| Formula | Symmetry | System | Method | Result |
|---|---|---|---|---|
| tetragonal NaAg2AsO4 | I-42m | (100)-oriented surface, 4.9 Å thick | LDA | EA 4.1 eV |
| BaAu2AlSn | P4/nmm | neutral Al vacancy, 30-atom cell, from the pure elements | PBEsol | energy of formation 1.4 eV |